1. MgTi5Zn6 [Immm]: r2SCAN meta-GGA plasma frequency 2.97 eV, rms Fermi velocity 3.62 ×10⁵ m/s, resistivity times mean free path 21.2 ×10⁻¹⁶ Ω m², lowest plasma frequency 1.79 eV, highest plasma frequency 4.17 eV, resistivity times mean free path along best axis 11.1 ×10⁻¹⁶ Ω m²